First-principles data

PBEsol on HSE06 geometries predicts that the model's 7 O atoms bonded to two In and two Zn in the amorphous In3GaZn2O8 in a stack of all-amorphous Al2O3-on-In3GaZn2O8 stack (remark: atoms' shifts narrowly missed their lab check; one small model of the interface) has a mean initial-state O 1s binding energy shift relative to the average in the amorphous In3GaZn2O8 interior of 0.11 eV, a minimum initial-state ΔBE(O 1s) vs. mean line in the a-In3GaZn2O8 interior of -0.11 eV and a maximum initial-state O 1s XPS chemical shift, measured from the mean peak position inside the amorphous In3GaZn2O8 of 0.47 eV.
ωB97M-V//ωB97X-D3(BJ) predicts that the gas-phase dissociative electron attachment e⁻ + Ge(CH2Ph)Cl3 → GeCl3 + CH2Ph⁻ (remark: not checked against measurements) has a minimum energy thermochemically required for the reaction at 0 K of 1.98 eV.
r2SCAN gives H_i in rhombohedral lanthanum aluminum oxide (R-3c, rhombohedral) (charge +1, atom: Al with 6 O at 1.81 to 2.07 Å, 2.0 Å from the defect) a ground-state Bader charge of Al of 2.51 e and a shift in the QTAIM atomic charge of Al from its value in the defect-free crystal of -0.01 e.
r²SCAN on r²SCAN+rVV10 geometries gives one HF molecule in OSG network (SiCOH) of composition Si30C10O55H30 with a third as many CH3 groups as silicon atoms (in the ring of 10 Si and 10 O atoms forming one cell's bottleneck, centred 2.62 Å from the nearest atom of the undisturbed network, closest approach 2.14 Å (H to H)) (remark: not checked against measurements; the glass is a bond-switching model) an E_a for permeation (highest transition state on the easiest route through the glass vs. the free gas) of -0.12 eV and an activation energy for diffusion, from the most stable site to the top of the easiest path through the glass of 0.32 eV.
r²SCAN+rVV10 predicts that one CO molecule in porous OSG (SiCOH) with CH3/Si = 2/3 (Si27C18O45H54 cell) (at rest in the lowest-energy site of one cell, centered 2.96 Å from the nearest atom of the pristine glass, shortest contact O–H 2.93 Å) (remark: the glass is a bond-switching model) has a net Bader charge on the molecule of 0.00 e, a bond length r of the molecule of 1.136 Å, a displacement of the most displaced atom of the amorphous host of 0.20 Å and a strain energy of the glass network of 0.01 eV.
optB88-vdW//rev-vdW-DF2 gives the reaction CoCp(CO)2* → CoCp(CO)* + CO* on Co/Si-terminated CoSi(100) (remark: the same calculation in rev-vdW-DF2 missed its lab check) an E_TS − E_IS, with the adsorbed reactant as initial state of 0.36 eV and an energy of the activated complex relative to the reactant in the gas phase of -1.91 eV.
harmonic transition-state theory on rev-vdW-DF2 predicts that CHCHC(a) → CHC(a) + CH(a) on oxygen-precovered rhodium (111) at 7.9 O nm⁻² (in-plane cell area 1.01 nm²) (remark: this method missed its lab check on clean surfaces' barriers; the layer rearranges into a higher form than its reference, and a lower one may exist; the search may have missed a lower arrangement of the layer) has a 200 °C forward rate constant, log10(k/s⁻¹) of -1.5, a 300 °C forward rate constant, log10(k/s⁻¹) of 1.1, a 400 °C forward rate constant, log10(k/s⁻¹) of 3.0 and a log10 of the site-normalized backward rate constant in s⁻¹ at unit coverages, 300 °C of 4.0.
HSE06 gives Fe_Ge in ordered Ge0.25Si0.75 (P-4m2, tetragonal) (ordered alloy) (remark: less sure for a partly filled d or f shell; this method missed its lab check) a trap level E_t − E_v (-/0) of 0.60 eV and a trap depth E_c − E_t (-/0) of 0.32 eV.
r²SCAN+rVV10//rev-vdW-DF2 gives CH3CH(CH3)NCHCNC(CH2)CH3 adsorbed on Ni-terminated δ-Ni2Si(100) (axes b < a < c) (remark: the same calculation in rev-vdW-DF2 missed its lab check) a formation energy relative to CH4(g), NH3(g) and H2(g) of 8.03 eV.
scalar-relativistic r²SCAN predicts that the isolated neutral Be–Cd diatomic system (lowest-energy state found, separate α and β spatial orbitals) has a net unpaired electron count at an internuclear distance of 1.5 Å of 2, a net unpaired electron count at an internuclear distance of 1.6 Å of 2, a net unpaired electron count at an internuclear distance of 1.8 Å of 2, a net unpaired electron count at an internuclear distance of 2.2 Å of 0.00, a net unpaired electron count at an internuclear distance of 2.4 Å of 0.00 and a net unpaired electron count at an internuclear distance of 2.6 Å of 0.00.
ωB97M-V/SMD//B3LYP-D4 gives the H3O⁺-promoted hydrolysis of the Si–N bond of the Si3N4 model cluster Si(NH2)F2-N(SiH3)2 in water (3 additional explicit H₂O, etchant at 1 mol L⁻¹, associative reaction path) (remark: this method missed its lab check) a G(TS4) − G(separated reactants) for Si-N cleavage at 25 °C of 15.5 kJ mol⁻¹ and a Gibbs free energy of the product complex relative to the separated reactants at 25 °C of -47.2 kJ mol⁻¹.
r²SCAN-D4//ωB97X-D3(BJ) predicts that dissociative ionization of gaseous GeCl3(OAc) by electron impact to give GeCl3, rearranged OAc⁺ and 2 outgoing electrons (remark: not checked against measurements) has a minimum energy thermochemically required for the reaction at 0 K of 11.33 eV.
HSE06 predicts that interstitial Cl inside the layer in free-standing monolayer BiOCl (remark: the same atoms are lower as another defect; not checked against measurements) has a binding energy of the free neutral atom to the sheet (positive if bound) of -3.30 eV.
r2SCAN predicts that the 15 O atoms (those within 4 Å of the defect) at an O vacancy holding one H (charge -1; as H on metal; the missing O was bonded to 2 In and 2 Zn; nearest metals In at 1.5 Å, In at 2.1 Å, Zn at 2.5 Å, Zn at 2.6 Å and Ga at 3.9 Å) in a-InGaZnO4 at a low density of 5.24 g/cm³ (remark: not checked against measurements; a learned potential made the glass; metals trap two of the electrons, and in HSE06 such forms are almost never as stable as charge +1; without the cell's charged background, about 0.2 eV higher per unit of positive charge) has an average initial-state O 1s BE shift vs. the same atoms in the defect-free cell of -0.19 eV.
rev-vdW-DF2 gives cyclo[CH(SiCl2)CHCHCHCH] adsorbate on the Si-terminated (110) surface of Mo3Si (remark: this method missed its lab check) a formation energy ΔE_f with respect to gaseous HCl, SiH4, CH4 and H2 of 2.13 eV.
ωB97X-D3(BJ) predicts that gaseous ZrH4 (name: zirconium tetrahydride) has a Zr(center)–H(ligand) distance of 1.845 Å and a θ_H-Zr-H of 109 deg.
r²SCAN+rVV10 predicts that the reaction O(surface) + 2 HF(g) → 2 F(surface) + H2O(g) on pristine monoclinic HfO2(-111) slab after swapping 10.7 O atoms per nm² for 2 F atoms each (surface area of 1.31 nm² per cell) (remark: not checked against measurements; a rebuilt layer, which a real surface needn't reach) has a mean energy of reaction for building up this coverage from zero of -1.69 eV and an average reaction energy from 6.9 per nm² to this coverage of -1.28 eV.
HSE06 gives SrPb3 (Pm-3m, cubic) (r2SCAN-relaxed structure) (remark: the lattice has imaginary phonons at 295 K in one or more functionals) a ⟨v_F⟩ of 10.4 ×10⁵ m/s.
r²SCAN + SOC + Boltzmann transport with a constant mean free path gives tantalum metal (Im-3m, cubic) (r2SCAN-relaxed structure) (remark: not checked against measurements) a three-axis average of the transverse orbital MR at a field-mean free path product of 100 T nm of 0.14 %, a three-axis average of the transverse orbital MR at a field-mean free path product of 1000 T nm of 9.2 %, a longitudinal orbital magnetoresistance Δρ/ρ at Bℓ = 100 T nm, averaged over three axes of 0.058 % and a longitudinal orbital magnetoresistance Δρ/ρ at Bℓ = 1000 T nm, averaged over three axes of 2.5 %.
r²SCAN+rVV10 gives a vacuum-separated ZrO2 (010) slab containing 6 cation planes and constructed from the non-centrosymmetric orthorhombic structure (space group Pca2_1) (P ∥ c, 2 H2O(ads) per face, 27 Å² cell) (remark: not checked against measurements) an ECoN in cation layer 1 from the surface (mean of both sides) of 6.7, an ECoN in cation layer 2 from the surface (mean of both sides) of 6.8 and an ECoN in cation layer 3 from the surface (mean of both sides) of 6.8.
r²SCAN+rVV10//rev-vdW-DF2 predicts that the reaction of adsorbed cyclo[CH(O)CHCHCHCHCH] with adsorbed O to adsorbed cyclo[CCH(O)CHCHCHCH] and OH on Ru(10-11) (remark: not checked against measurements) has a ΔE_rxn (species adsorbed separately) of 0.65 eV.
r²SCAN+rVV10 predicts that the etch step (*Si)GeHCl2 + HCl(g) → *SiH + GeHCl3(g) (HCl breaking the last Ge-Si back bond) on Si(111), with one H on each top Si atom (1.15 nm² cell) has a length of the new silicon–hydrogen bond in the reaction product of 1.50 Å.
r²SCAN+rVV10 gives C-doped Janus 2H-WSSe monolayer, C on the S sublattice, free-standing (remark: such values missed their lab check) a trap level E_t − E_v (2-/-) of 2.38 eV, a trap depth E_c − E_t (2-/-) of -0.53 eV and a (-1/-2) charge transition level relative to the vacuum level of -3.28 eV.
PBE0-D3(BJ) on r²SCAN+rVV10 geometries gives one Kr atom in amorphous Si3N4 (at one cell's lowest site, centred 2.33 Å from the nearest atom of the undisturbed glass, closest contact Kr to N 2.60 Å) (remark: not checked against measurements; a learned potential made the glass) a solution energy E_sol (gas-phase reference, negative = bound) of 1.88 eV.
rev-vdW-DF2 gives adsorbed CHC on the Hf/N-terminated (100) surface of HfN (in-plane cell area 1.03 nm²) a WF at 2.9 per nm² of 3.83 eV, a mean atoms-in-molecules (Bader) net charge per adsorbate at 2.9 per square nanometre of -0.86 e, a WF at 4.9 per nm² of 4.01 eV, a mean atoms-in-molecules (Bader) net charge per adsorbate at 4.9 per square nanometre of -0.75 e, a WF at 5.8 per nm² of 3.93 eV and a mean atoms-in-molecules (Bader) net charge per adsorbate at 5.8 per square nanometre of -0.77 e.
PBE0-D3(BJ) predicts that gaseous Al(CH3)2F has an electric dipole moment of 1.94 D, a highest occupied molecular orbital (HOMO) level of -7.94 eV, a calculated HOMO/LUMO gap, ΔE(H-L) of 7.37 eV, a zero-point energy (ZPE) of 192.1 kJ mol⁻¹ and a standard molar entropy at 298 K of 341 J/(mol K).
HSE06 on r²SCAN geometries gives an O atom (bonded to 2 In and 1 Ga at 1.82 to 2.29 Å) in amorphous multicomponent oxide with In, Ga and Zn cations in a mole ratio of 2:1:3 (pristine, quenched model 2) (remark: such values missed their lab check; a learned potential made the glass) a ¹⁷O quadrupole coupling C_Q (eQV_zz/h) of 5.28 MHz.
RPBE on rescaled r²SCAN geometries gives a free-standing 2.27 nm thick (111) film of Cu (Fm-3m) (11 atomic layers) (remark: not checked against measurements) a formation energy per atom relative to the parent bulk crystal at 0 K of 0.072 eV/atom and an excess energy normalized by the nominal surface area at 0 K of 1.09 J m-2.
r2SCAN gives interstitial O in amorphous Ga-Zn oxide (Ga:Zn = 2:1) (at a site where it rests at charge 0 as a peroxide ion, with O bonded to Ga at 1.89 Å, Zn at 2.10 Å, and O bonded to Ga at 1.95 Å, Zn at 2.16 Å, Zn at 2.22 Å, Fermi level at the conduction band minimum, against ½O2) (remark: a learned potential made the glass; not checked against measurements, and a related check on crystals missed; one site in one model; includes a lasting rearrangement of the glass) an E_f (q = 0) of 0.82 eV and an E_f (q = -2) of -2.13 eV.
PBEsol on HSE06 geometries gives the model's 13 Si atoms bonded to four O in the amorphous SiO2 on the channel's upper face in a stack of HfO2/SiO2 doped with La on (001)-oriented Si (remark: atoms' shifts narrowly missed their lab check; one small model of the interface; the frozen core made Si's shifts 12% too large in test molecules; includes this model's interface dipole) a mean Si 2p chemical shift (initial state) from the average binding energy in the bulk-like Si region of 1.40 eV, a lowest value of the initial-state Si 2p core-level shift (CLS) with the mean line inside the Si taken as zero of 0.55 eV and a highest Si 2p core-level binding-energy shift without final-state effects, measured from the mean line inside the silicon of 1.95 eV.
PBEsol on HSE06 geometries gives Li_Ga in wurtzite gallium(III) nitride (P63mc, hexagonal) (charge 0, spin 1, about Cs symmetry, nucleus: Ga with 4 N at 1.92 to 1.96 Å, 1.96 Å from the atom with the most spin, mean of 3 alike) a ⁶⁹Ga nuclear quadrupole coupling eQV_zz/h of 11.5 MHz and a site spin magnetisation (Voronoi-cell integration) of -0.001 electrons.
HSE06 (partly with r²SCAN force constants) + T-matrix and Boltzmann transport predicts that Si_i in zinc blende boron nitride (defect conc. 1E20/cm³, charge 0) (remark: the same calculation in r2SCAN missed its lab check; from a small supercell, whose images affect the defect strongly) has a mean defect-induced phonon scattering rate at 3 THz of 7.7 ns⁻¹, a mean defect-induced phonon scattering rate at 4 THz of 48 ns⁻¹, a mean defect-induced phonon scattering rate at 6 THz of 420 ns⁻¹, a mean defect-induced phonon scattering rate at 8 THz of 130 ns⁻¹, a mean defect-induced phonon scattering rate at 12 THz of 260 ns⁻¹ and a mean defect-induced phonon scattering rate at 16 THz of 230 ns⁻¹.